Relaxed structures from a DFT study of SiH4 adsorbed on Ni/Si-terminated NiSi(111) precovered with 1.9 (EtCp) per nm²

They can include metastable forms and reference structures, such as a clean host or a free molecule. Learned potentials proposed many of the starting structures, and made any amorphous part.

A slab (C21H31Ni56Si65), relaxed in rev-vdW-DF2 with the first 68 atoms held:
173
Lattice="12.7812 0 0 -2.3901 12.0786 0 0 0 27.5" pbc="T T F"
Si 12.391 1.375 6
Si 5.402 4.395 6
Si 11.195 7.415 6
Si 4.207 10.434 6
Ni 7.761 0.351 6.214
Ni 0.773 3.371 6.214
Ni 6.566 6.391 6.214
Ni -0.422 9.41 6.214
Si 2.795 2.331 6.349
Si 8.588 5.351 6.349
Si 1.6 8.37 6.349
Si 7.393 11.39 6.349
Si 8.068 2.721 6.425
Si 1.08 5.741 6.425
Si 6.873 8.76 6.425
Si -0.115 11.78 6.425
Ni 10.09 1.681 6.56
Ni 3.102 4.701 6.56
Ni 8.895 7.721 6.56
Ni 1.907 10.74 6.56
Si 5.46 0.657 6.774
Si 11.253 3.677 6.774
Si 4.265 6.697 6.774
Si 10.058 9.716 6.774
Ni 4.741 2.824 7.511
Ni 10.534 5.844 7.511
Ni 3.546 8.863 7.511
Ni 9.339 11.883 7.511
Ni 1.213 1.257 7.78
Ni 7.007 4.277 7.78
Ni 0.018 7.296 7.78
Ni 5.811 10.316 7.78
Si 7.483 0.404 8.517
Si 0.494 3.424 8.517
Si 6.288 6.443 8.517
Si -0.701 9.463 8.517
Ni 8.646 2.4 8.731
Ni 1.658 5.42 8.731
Ni 7.451 8.439 8.731
Ni 0.463 11.459 8.731
Si 10.668 1.36 8.866
Si 3.16 1.75 8.942
Si 3.68 4.379 8.866
Si 8.953 4.77 8.942
Si 9.473 7.399 8.866
Si 1.965 7.789 8.942
Si 2.485 10.419 8.866
Si 7.758 10.809 8.942
Ni 5.182 0.71 9.077
Ni 10.975 3.73 9.077
Ni 3.987 6.749 9.077
Ni 9.78 9.769 9.077
Si 6.345 2.706 9.291
Si -0.643 5.725 9.291
Si 5.15 8.745 9.291
Si -1.838 11.765 9.291
Ni -0.167 1.853 10.028
Ni 5.627 4.873 10.028
Ni -1.362 7.892 10.028
Ni 4.432 10.912 10.028
Ni 9.087 0.286 10.296
Ni 2.099 3.305 10.296
Ni 7.892 6.325 10.296
Ni 0.903 9.345 10.296
Si 8.368 2.453 11.033
Si 1.38 5.472 11.033
Si 7.173 8.492 11.033
Si 0.185 11.512 11.033
Ni 9.537 4.464 11.244
Ni 2.54 7.466 11.237
Ni 3.735 1.454 11.264
Ni 8.343 10.506 11.273
Si 5.72 0.358 11.419
Si 11.027 0.797 11.414
Si 11.542 3.409 11.407
Si 4.056 3.785 11.439
Si 4.543 6.405 11.413
Si 10.352 9.413 11.417
Si 9.851 6.799 11.506
Si 2.849 9.811 11.468
Ni 6.081 2.719 11.572
Ni -0.9 5.757 11.604
Ni 4.886 8.753 11.565
Ni -2.133 11.781 11.553
Si 7.272 4.731 11.728
Si 6.058 10.769 11.726
Si 1.462 1.696 11.8
Si 0.253 7.775 11.775
Ni -0.491 9.942 12.536
Ni 7.618 0.882 12.6
Ni 0.666 3.884 12.613
Ni 6.446 6.918 12.597
Ni 9.918 2.335 12.802
Ni 2.946 5.325 12.803
Ni 8.753 8.382 12.831
Ni 1.756 11.348 12.845
Ni 11.464 0.376 13.606
Ni 4.595 3.371 13.648
Si 9.216 4.414 13.646
Si 2.218 7.351 13.644
Si 3.422 1.341 13.661
Ni 10.41 6.465 13.743
Ni 3.422 9.395 13.675
Si 7.937 10.412 13.65
Ni 6.879 4.698 13.865
Ni 5.652 10.729 13.871
Si -1.762 11.362 13.916
Ni 1.08 1.539 13.991
Si 6.746 2.496 14.026
Si 11.846 2.67 13.954
Si 4.838 5.68 14.041
Ni -0.116 7.765 13.957
Si 5.578 8.523 14.026
Si 10.691 8.859 14.034
Si -0.169 5.544 14.076
Si 3.632 11.727 14.055
Si 9.267 0.655 14.228
Si 2.363 3.619 14.21
Si 8.135 6.672 14.221
Si 1.201 9.579 14.211
C 7.092 1.656 15.75
C 5.94 7.679 15.739
C 12.03 3.334 15.762
C 0.168 4.588 15.751
C 5.014 6.437 15.841
C 6.191 0.396 15.854
C 1.607 4.022 15.946
C 8.536 1.117 15.969
C 7.376 7.121 15.956
H 5.198 0.599 16.285
H 11.064 3.502 16.265
H 4.03 6.664 16.28
C 0.104 2.252 16.37
H 9.186 1.848 16.477
H 6.842 2.382 16.546
C 1.4 2.646 16.529
H 8.805 4.503 16.473
H 2.259 4.678 16.546
H 8.035 7.835 16.475
H 5.702 8.405 16.539
H 3.428 2.017 16.564
H -0.084 5.267 16.587
C 5.849 5.449 16.605
H 7.827 10.926 16.604
C 4.646 11.505 16.628
H -0.323 11.954 16.597
H 12.485 1.284 16.677
C 7.15 5.821 16.69
C 5.937 11.903 16.721
H 5.447 4.509 16.992
H 4.256 10.562 17.018
H 1.765 7.13 17.063
C 2.522 1.917 17.196
C 8.273 5.031 17.294
H 9.822 6.569 17.384
C 7.067 11.173 17.375
C 2.263 0.448 17.518
H 1.765 9.521 17.52
H -0.334 8.27 17.575
H 6.702 10.214 17.777
H 7.854 4.244 17.943
Si 1.128 8.216 17.861
H 0.744 12.077 18.016
H 10.548 0.85 18.104
H 2.768 2.474 18.122
C 9.3 5.871 18.058
H 1.395 0.328 18.184
H 10.062 5.224 18.517
C 7.75 11.981 18.487
H 8.825 6.458 18.859
H 8.582 11.412 18.926
H 9.428 0.145 19.29
H 1.34 7.934 19.314

A slab (C21H31Ni56Si65), relaxed in rev-vdW-DF2 with the first 68 atoms held:
173
Lattice="12.7812 0 0 -2.3901 12.0786 0 0 0 27.5" pbc="T T F"
Si 12.391 1.375 6
Si 5.402 4.395 6
Si 11.195 7.415 6
Si 4.207 10.434 6
Ni 7.761 0.351 6.214
Ni 0.773 3.371 6.214
Ni 6.566 6.391 6.214
Ni -0.422 9.41 6.214
Si 2.795 2.331 6.349
Si 8.588 5.351 6.349
Si 1.6 8.37 6.349
Si 7.393 11.39 6.349
Si 8.068 2.721 6.425
Si 1.08 5.741 6.425
Si 6.873 8.76 6.425
Si -0.115 11.78 6.425
Ni 10.09 1.681 6.56
Ni 3.102 4.701 6.56
Ni 8.895 7.721 6.56
Ni 1.907 10.74 6.56
Si 5.46 0.657 6.774
Si 11.253 3.677 6.774
Si 4.265 6.697 6.774
Si 10.058 9.716 6.774
Ni 4.741 2.824 7.511
Ni 10.534 5.844 7.511
Ni 3.546 8.863 7.511
Ni 9.339 11.883 7.511
Ni 1.213 1.257 7.78
Ni 7.007 4.277 7.78
Ni 0.018 7.296 7.78
Ni 5.811 10.316 7.78
Si 7.483 0.404 8.517
Si 0.494 3.424 8.517
Si 6.288 6.443 8.517
Si -0.701 9.463 8.517
Ni 8.646 2.4 8.731
Ni 1.658 5.42 8.731
Ni 7.451 8.439 8.731
Ni 0.463 11.459 8.731
Si 10.668 1.36 8.866
Si 3.16 1.75 8.942
Si 3.68 4.379 8.866
Si 8.953 4.77 8.942
Si 9.473 7.399 8.866
Si 1.965 7.789 8.942
Si 2.485 10.419 8.866
Si 7.758 10.809 8.942
Ni 5.182 0.71 9.077
Ni 10.975 3.73 9.077
Ni 3.987 6.749 9.077
Ni 9.78 9.769 9.077
Si 6.345 2.706 9.291
Si -0.643 5.725 9.291
Si 5.15 8.745 9.291
Si -1.838 11.765 9.291
Ni -0.167 1.853 10.028
Ni 5.627 4.873 10.028
Ni -1.362 7.892 10.028
Ni 4.432 10.912 10.028
Ni 9.087 0.286 10.296
Ni 2.099 3.305 10.296
Ni 7.892 6.325 10.296
Ni 0.903 9.345 10.296
Si 8.368 2.453 11.033
Si 1.38 5.472 11.033
Si 7.173 8.492 11.033
Si 0.185 11.512 11.033
Ni 9.534 4.47 11.248
Ni 3.732 1.454 11.27
Ni 2.537 7.48 11.25
Ni 8.347 10.505 11.283
Si 5.73 0.371 11.416
Si 11.033 0.793 11.415
Si 11.534 3.411 11.405
Si 4.054 3.79 11.447
Si 4.543 6.407 11.404
Si 10.367 9.418 11.427
Si 2.856 9.833 11.448
Si 9.851 6.806 11.489
Ni 6.08 2.729 11.578
Ni -0.891 5.776 11.622
Ni 4.88 8.758 11.573
Ni -2.12 11.776 11.562
Si 7.266 4.738 11.726
Si 0.259 7.776 11.744
Si 6.057 10.774 11.731
Si 1.455 1.701 11.796
Ni 7.62 0.893 12.605
Ni 0.638 3.888 12.633
Ni 6.435 6.928 12.599
Ni -0.469 9.924 12.579
Ni 9.912 2.328 12.796
Ni 2.954 5.34 12.796
Ni 8.759 8.376 12.829
Ni 1.768 11.376 12.818
Ni 11.471 0.345 13.601
Si 9.206 4.408 13.642
Si 2.369 7.44 13.62
Si 3.413 1.353 13.668
Ni 4.581 3.383 13.665
Ni 10.366 6.465 13.744
Ni 3.42 9.456 13.668
Si 7.926 10.398 13.656
Ni 6.871 4.709 13.864
Ni -0.12 7.694 13.927
Ni 5.647 10.746 13.874
Si -1.729 11.364 13.94
Ni 1.079 1.54 13.978
Si 6.743 2.508 14.029
Si 11.823 2.618 13.982
Si 5.558 8.543 14.025
Si 10.698 8.845 14.032
Si -0.397 5.423 14.098
Si 4.83 5.685 14.061
Si 3.626 11.759 14.075
Si 9.275 0.655 14.231
Si 2.33 3.652 14.221
Si 8.103 6.684 14.227
Si 1.179 9.68 14.255
H 0.967 6.804 14.627
C 5.918 7.699 15.742
C 7.112 1.689 15.754
C 11.982 3.266 15.806
C 0.072 4.553 15.776
C 6.2 0.44 15.87
C 4.998 6.454 15.857
C 8.553 1.14 15.969
C 1.54 4.043 15.953
C 7.356 7.145 15.961
H 5.215 0.657 16.309
H 11.007 3.408 16.298
H 4.01 6.683 16.288
C 0.097 2.235 16.432
H 3.375 1.927 16.513
H 9.211 1.867 16.471
H 6.873 2.422 16.547
H 8.786 4.533 16.487
H 2.164 4.737 16.539
H 8.016 7.867 16.469
H 5.681 8.431 16.537
C 1.379 2.672 16.564
H -0.187 5.229 16.613
C 5.835 5.479 16.634
Si 0.807 9.8 16.578
H 7.839 10.96 16.623
C 4.65 11.545 16.643
C 7.136 5.853 16.71
C 5.945 11.931 16.73
H 12.528 1.251 16.751
H -0.638 9.988 16.931
H 5.438 4.54 17.03
H 4.254 10.607 17.042
C 2.515 1.946 17.211
H 1.274 8.519 17.203
H 1.574 10.913 17.232
C 8.262 5.066 17.309
H 2.228 0.897 17.392
H 9.81 6.607 17.377
C 7.07 11.199 17.388
H 6.704 10.235 17.779
H 7.849 4.283 17.966
H 10.53 0.876 18.145
C 9.297 5.91 18.059
H 3.296 3.643 18.358
C 2.968 2.605 18.522
H 10.065 5.266 18.512
C 7.737 12.001 18.515
H 8.829 6.499 18.863
H 3.813 2.05 18.957
H 8.57 11.434 18.955
H 9.405 0.15 19.314
H 2.152 2.622 19.259

A slab (C21H31Ni56Si65), relaxed in rev-vdW-DF2 with the first 68 atoms held:
173
Lattice="12.7812 0 0 -2.3901 12.0786 0 0 0 27.5" pbc="T T F"
Si 12.391 1.375 6
Si 5.402 4.395 6
Si 11.195 7.415 6
Si 4.207 10.434 6
Ni 7.761 0.351 6.214
Ni 0.773 3.371 6.214
Ni 6.566 6.391 6.214
Ni -0.422 9.41 6.214
Si 2.795 2.331 6.349
Si 8.588 5.351 6.349
Si 1.6 8.37 6.349
Si 7.393 11.39 6.349
Si 8.068 2.721 6.425
Si 1.08 5.741 6.425
Si 6.873 8.76 6.425
Si -0.115 11.78 6.425
Ni 10.09 1.681 6.56
Ni 3.102 4.701 6.56
Ni 8.895 7.721 6.56
Ni 1.907 10.74 6.56
Si 5.46 0.657 6.774
Si 11.253 3.677 6.774
Si 4.265 6.697 6.774
Si 10.058 9.716 6.774
Ni 4.741 2.824 7.511
Ni 10.534 5.844 7.511
Ni 3.546 8.863 7.511
Ni 9.339 11.883 7.511
Ni 1.213 1.257 7.78
Ni 7.007 4.277 7.78
Ni 0.018 7.296 7.78
Ni 5.811 10.316 7.78
Si 7.483 0.404 8.517
Si 0.494 3.424 8.517
Si 6.288 6.443 8.517
Si -0.701 9.463 8.517
Ni 8.646 2.4 8.731
Ni 1.658 5.42 8.731
Ni 7.451 8.439 8.731
Ni 0.463 11.459 8.731
Si 10.668 1.36 8.866
Si 3.16 1.75 8.942
Si 3.68 4.379 8.866
Si 8.953 4.77 8.942
Si 9.473 7.399 8.866
Si 1.965 7.789 8.942
Si 2.485 10.419 8.866
Si 7.758 10.809 8.942
Ni 5.182 0.71 9.077
Ni 10.975 3.73 9.077
Ni 3.987 6.749 9.077
Ni 9.78 9.769 9.077
Si 6.345 2.706 9.291
Si -0.643 5.725 9.291
Si 5.15 8.745 9.291
Si -1.838 11.765 9.291
Ni -0.167 1.853 10.028
Ni 5.627 4.873 10.028
Ni -1.362 7.892 10.028
Ni 4.432 10.912 10.028
Ni 9.087 0.286 10.296
Ni 2.099 3.305 10.296
Ni 7.892 6.325 10.296
Ni 0.903 9.345 10.296
Si 8.368 2.453 11.033
Si 1.38 5.472 11.033
Si 7.173 8.492 11.033
Si 0.185 11.512 11.033
Ni 2.549 7.484 11.244
Ni 8.333 10.486 11.237
Ni 3.745 1.447 11.273
Ni 9.528 4.474 11.264
Si 5.754 0.354 11.417
Si 11.512 3.378 11.419
Si 4.039 3.817 11.414
Si 4.554 6.429 11.407
Si 9.849 6.805 11.44
Si 10.335 9.424 11.413
Si 11.032 0.752 11.469
Si 2.863 9.819 11.506
Ni 6.051 2.722 11.554
Ni -0.907 5.739 11.572
Ni 4.893 8.777 11.604
Ni -2.102 11.773 11.565
Si 1.46 1.711 11.726
Si 0.284 7.75 11.728
Si 7.255 4.716 11.8
Si 6.046 10.795 11.775
Ni 7.691 0.883 12.536
Ni 0.629 3.902 12.6
Ni 6.459 6.904 12.613
Ni -0.543 9.938 12.597
Ni 9.939 2.289 12.845
Ni 2.93 5.354 12.802
Ni 8.739 8.345 12.803
Ni 1.764 11.401 12.831
Ni 4.475 3.396 13.607
Ni 10.387 6.39 13.648
Si 2.227 7.434 13.646
Si 8.011 10.371 13.644
Ni 11.605 0.337 13.676
Si 3.339 1.354 13.65
Si 9.214 4.361 13.661
Ni 3.422 9.484 13.743
Ni 1.054 1.67 13.87
Si 6.421 2.304 13.916
Ni -0.11 7.718 13.864
Ni 6.873 4.559 13.991
Si -0.243 5.516 14.026
Si 4.857 5.69 13.954
Si 10.63 8.7 14.041
Ni 5.677 10.785 13.957
Si -1.41 11.543 14.026
Si 3.703 11.879 14.035
Si 11.815 2.668 14.055
Si 5.624 8.564 14.076
Si 9.384 0.52 14.212
Si 2.279 3.675 14.228
Si 8.156 6.638 14.21
Si 1.146 9.691 14.221
C 0.102 4.677 15.749
C -1.049 10.699 15.74
C 5.04 6.355 15.762
C 5.96 7.609 15.751
C 10.806 9.457 15.841
C 11.983 3.417 15.854
C 7.398 7.043 15.947
C 1.546 4.138 15.969
C 0.387 10.139 15.956
H 10.99 3.62 16.285
H 4.074 6.524 16.264
H 9.821 9.685 16.279
C 5.895 5.274 16.372
H 2.197 4.869 16.476
H -0.148 5.402 16.545
C 7.191 5.668 16.531
H 1.817 7.524 16.474
H 8.051 7.699 16.546
H 1.046 10.854 16.476
H -1.286 11.425 16.539
H 3.228 1.869 16.607
C 0.046 2.448 16.629
H 7.859 2.897 16.599
H 9.219 5.039 16.568
H 5.708 8.288 16.586
C -1.142 8.469 16.605
C 1.338 2.846 16.722
H 5.495 4.307 16.679
C 0.16 8.839 16.69
H 12.437 1.505 17.02
H 11.237 7.529 16.992
H 7.554 10.148 17.059
C 8.312 4.939 17.199
C 1.281 8.049 17.294
C 2.468 2.117 17.377
H 2.827 9.589 17.397
H 9.965 0.46 17.521
C 8.053 3.47 17.52
H 5.466 11.304 17.582
H 2.103 1.157 17.779
H 0.861 7.259 17.939
Si 6.928 11.238 17.862
H 8.924 3.021 18.02
H 3.557 3.873 18.106
H 8.557 5.496 18.125
C 2.305 8.887 18.066
H 7.184 3.349 18.185
C 3.149 2.925 18.49
H 3.067 8.239 18.524
H 3.981 2.357 18.929
H 1.826 9.47 18.868
H 2.436 3.168 19.292
H 7.144 10.951 19.314

A slab (C21H31Ni56Si65), relaxed in rev-vdW-DF2 with the first 68 atoms held:
173
Lattice="12.7812 0 0 -2.3901 12.0786 0 0 0 27.5" pbc="T T F"
Si 12.391 1.375 6
Si 5.402 4.395 6
Si 11.195 7.415 6
Si 4.207 10.434 6
Ni 7.761 0.351 6.214
Ni 0.773 3.371 6.214
Ni 6.566 6.391 6.214
Ni -0.422 9.41 6.214
Si 2.795 2.331 6.349
Si 8.588 5.351 6.349
Si 1.6 8.37 6.349
Si 7.393 11.39 6.349
Si 8.068 2.721 6.425
Si 1.08 5.741 6.425
Si 6.873 8.76 6.425
Si -0.115 11.78 6.425
Ni 10.09 1.681 6.56
Ni 3.102 4.701 6.56
Ni 8.895 7.721 6.56
Ni 1.907 10.74 6.56
Si 5.46 0.657 6.774
Si 11.253 3.677 6.774
Si 4.265 6.697 6.774
Si 10.058 9.716 6.774
Ni 4.741 2.824 7.511
Ni 10.534 5.844 7.511
Ni 3.546 8.863 7.511
Ni 9.339 11.883 7.511
Ni 1.213 1.257 7.78
Ni 7.007 4.277 7.78
Ni 0.018 7.296 7.78
Ni 5.811 10.316 7.78
Si 7.483 0.404 8.517
Si 0.494 3.424 8.517
Si 6.288 6.443 8.517
Si -0.701 9.463 8.517
Ni 8.646 2.4 8.731
Ni 1.658 5.42 8.731
Ni 7.451 8.439 8.731
Ni 0.463 11.459 8.731
Si 10.668 1.36 8.866
Si 3.16 1.75 8.942
Si 3.68 4.379 8.866
Si 8.953 4.77 8.942
Si 9.473 7.399 8.866
Si 1.965 7.789 8.942
Si 2.485 10.419 8.866
Si 7.758 10.809 8.942
Ni 5.182 0.71 9.077
Ni 10.975 3.73 9.077
Ni 3.987 6.749 9.077
Ni 9.78 9.769 9.077
Si 6.345 2.706 9.291
Si -0.643 5.725 9.291
Si 5.15 8.745 9.291
Si -1.838 11.765 9.291
Ni -0.167 1.853 10.028
Ni 5.627 4.873 10.028
Ni -1.362 7.892 10.028
Ni 4.432 10.912 10.028
Ni 9.087 0.286 10.296
Ni 2.099 3.305 10.296
Ni 7.892 6.325 10.296
Ni 0.903 9.345 10.296
Si 8.368 2.453 11.033
Si 1.38 5.472 11.033
Si 7.173 8.492 11.033
Si 0.185 11.512 11.033
Ni 3.734 1.427 11.234
Ni 8.342 10.502 11.245
Ni 9.538 4.466 11.276
Ni 2.54 7.495 11.262
Si 5.74 0.37 11.407
Si 11.549 3.374 11.418
Si 4.523 6.396 11.421
Si 9.83 6.837 11.422
Si 10.344 9.443 11.413
Si 2.86 9.826 11.434
Si 11.044 0.76 11.504
Si 4.045 3.77 11.473
Ni 6.083 2.716 11.567
Ni -0.939 5.742 11.554
Ni 4.885 8.758 11.572
Ni -2.097 11.796 11.601
Si 7.256 4.731 11.725
Si 6.077 10.77 11.726
Si 1.446 1.737 11.774
Si 0.267 7.735 11.795
Ni 0.705 3.905 12.542
Ni 7.64 0.881 12.597
Ni 6.425 6.919 12.596
Ni -0.534 9.923 12.611
Ni 9.944 2.341 12.833
Ni 2.95 5.307 12.845
Ni 8.726 8.375 12.815
Ni 1.75 11.369 12.79
Si 3.407 1.313 13.639
Ni 10.268 6.417 13.619
Ni 3.392 9.416 13.64
Si 8.021 10.453 13.647
Ni 11.6 0.43 13.739
Ni 4.621 3.352 13.682
Si 9.134 4.374 13.658
Si 2.226 7.384 13.659
Ni 6.848 4.688 13.868
Si -0.565 5.33 13.915
Ni 5.677 10.74 13.859
Ni 1.08 1.729 13.955
Si 6.786 2.484 14.036
Si 11.884 2.822 14.024
Ni -0.106 7.58 13.983
Si 5.543 8.538 14.009
Si 10.657 8.701 13.982
Si 3.636 11.727 14.03
Si 4.828 5.683 14.054
Si -1.386 11.586 14.062
Si 9.329 0.625 14.222
Si 2.402 3.542 14.229
Si 8.064 6.691 14.241
Si 1.161 9.673 14.203
C 7.141 1.627 15.747
C 5.873 7.709 15.735
C -1.034 10.657 15.743
C 6.192 0.4 15.834
C 4.97 6.452 15.844
C 10.864 9.377 15.788
C 0.418 10.134 15.934
C 8.568 1.04 15.961
C 7.313 7.17 15.974
H 5.208 0.64 16.267
H 3.97 6.665 16.251
H 9.899 9.534 16.297
C -1.025 8.339 16.429
H 7.518 10.418 16.42
H 9.231 1.732 16.502
H 7.962 7.909 16.472
H 5.617 8.438 16.526
H 1.069 10.83 16.489
H 6.915 2.351 16.551
H 2.308 8.261 16.57
C 0.255 8.783 16.574
H -1.295 11.345 16.569
C 4.616 11.468 16.587
H 8.988 4.935 16.73
C 5.799 5.501 16.655
H 1.069 6.056 16.696
C 5.927 11.807 16.669
C 7.089 5.899 16.756
H -1.393 7.366 16.76
H 11.511 4.856 16.998
H 4.196 10.531 16.963
H 5.403 4.568 17.064
C 1.428 8.13 17.232
H 11.04 0.339 17.324
C 7.024 10.966 17.251
H 0.318 3.061 17.477
C 8.201 5.199 17.466
C 1.261 6.66 17.597
H 10.709 2.751 17.885
Si 11.838 3.724 17.908
H 7.831 4.25 17.888
H 6.579 10.194 17.901
C 8.104 11.746 18.004
H 2.168 6.271 18.082
H 1.669 8.725 18.135
H 9.294 6.966 18.163
H 0.42 6.516 18.293
H 8.836 11.057 18.451
C 8.829 6.057 18.574
H 10.062 0.278 18.812
H 9.608 5.499 19.113
H -0.789 4.239 19.303
H 8.067 6.368 19.305
